* YMg2La (Fm-3m): r2SCAN electronic density of states near the Fermi level (within about 0.2 eV) 1.098 states/eV per atom, average band velocity magnitude at EF 3.048 10⁵ m/s